First-principles data

Ta₄SeS [#99] by r2SCAN+rVV10 -> B_0 92 GPa
Mg₂CdO₃ [#71] by r²SCAN -> B_0 157 GPa
beta-TaON by r2SCANh -> magnetization M 0.00 μ_B/atom
Be2SnGeAs4 [I-4] by HSE06 -> calculated direct band gap 1.62 eV
Ba₂CuScO₄ [#123], temperature: 300, carriers: holes, doping: 19 by r2SCAN+U -> μ_h (AMSET, 300 K, second-best axis) 6 cm² V⁻¹ s⁻¹, relative contribution of polar optical phonons to hole scattering in the pure crystal at room temperature 99 %, inverse hole lifetime due to polar phonons in the impurity-free crystal at room temperature 137.1 per ps, AMSET carrier mobility at a p-type doping level of 10¹⁹ cm⁻³ and T = 300 K 6 cm² V⁻¹ s⁻¹, p-type conductivity at p = 10¹⁹ cm⁻³ and 300 K (AMSET) 9 S/cm, maximum p-type power factor along the best axis at room temperature from AMSET 7.5 μW/(cm K²)
AgCrO₄ [#2] by r2SCANh -> maximum local moment m_max 0.48 Bohr magnetons, μ_0M 0.00 T, ferromagnetic stabilization energy relative to the lowest competing magnetic order -15 meV per magnetic atom
Sc₅N₄ [#87] by Meep, on r2SCAN -> WGP extinction ratio at 365 nm 15.0 dB, 365 nm transmittance as a wire-grid polarizer 73 %
LaPtAl₃ [#107] by Eliashberg theory (on r2SCAN's linear response, with PBEsol's spin-orbit correction) -> r2SCAN electronic specific heat coefficient γ, including any spin-orbit correction 7.99 mJ/(mol K²), anisotropic Eliashberg T_c (r2SCAN, with any spin-orbit correction) 0.6 K, electron-phonon mass enhancement parameter λ 0.44, isotropic Eliashberg T_c 0.5 K, London magnetic penetration depth of the defect-free crystal (r2SCAN plus any SOC correction) 55 nm, coherence length ξ of the defect-free superconductor from r2SCAN, with any correction for spin-orbit interaction 970 nm
Nowotny–Juza LiMgAs by G0W0@r2SCAN, before the exciton -> one-shot GW bandgap before subtracting the exciton binding energy 2.54 eV
Bi₂GeS₄ [#166] by HSE06 -> calculated band gap 1.14 eV
RbNaCoO₃ [#15] by r2SCAN+U -> maximum local moment m_max 2.14 Bohr magnetons, μ_0M 0.00 T, ferromagnetic stabilization energy relative to the lowest competing magnetic order -21 meV per magnetic atom
Ni₂Ge₃O₈ [#12] by r2SCAN+DMFT at 600 K with no U on the anions, paramagnetic, at long wavelengths -> static electronic refractive index (DFT+DMFT) 1.966
MoSi2-type Zr2Pd [I4/mmm] by r²SCAN -> E_form -0.49 eV atom⁻¹
Al2GeO4(OH)2 [C2/c] by r²SCAN -> V/N 8.9 Å^3/atom
MgSb₄Te₇ [#164] by strained cells' levels (r2SCAN, without spin-orbit coupling) -> valence-band deformation potential 5.8 eV
Ag₂CdZn₃Ga₂S₈ [#1] by HISS -> calculated electronic band gap at the HISS level 3.20 eV, calculated smallest vertical gap relative to the band gap E_g, both from HISS 0.00 eV
Ca₂Au₆Ge₃ [#189] by r²SCAN -> magnetization M 0.00 μ_B/atom
CoGa₄Al [#140] by r²SCAN -> a* − b* -1.7
β-FeMoO₄ [#12] by r2SCAN+U -> ρ 4.33 g/cm3, signed distance to the hull of all other phases (positive above) 19 meV per atom; vs lab value: density = 4.368 g/cm³ (β (MnMoO4 type, monoclinic), X-ray density)
PuRuB₄(221) slab [#65] by r²SCAN -> WF 3.93 eV
SrIrSnH₂ [#194] by r²SCAN -> ρ 8.08 g/cm3, signed distance to the hull of all other phases (positive above) 51 meV per atom, energy of cohesion 3.95 eV atom⁻¹, density of states at the Fermi energy 0.33 per eV per atom
MgIn₂N₂ [#166] by r²SCAN -> calculated band gap 0.58 eV
CaCd₄O₅ [#187], temperature: 300 by Boltzmann equation in PET-MAD, on a structure that the potential relaxed and DFT didn't -> MLIP-BTE ratio of four-phonon to total scattering for heat-conducting modes at room temperature 7.7 %, κ-weighted median phonon MFP (MLIP, BTE, 300 K) 60.6 nm, a-axis lattice thermal conductivity at room temperature (BTE, machine-learned potential) 9.22 W m-1 K-1, κ_L along b at room temperature (BTE, MLIP) 9.22 W m-1 K-1, κ_ph ∥ c (300 K, BTE, ML potential) 15.72 W m-1 K-1
La₅Zn₂O₂ [#46] by anisotropic Eliashberg theory in r2SCAN -> anisotropic Eliashberg T_c (r2SCAN, with any spin-orbit correction) 0.7 K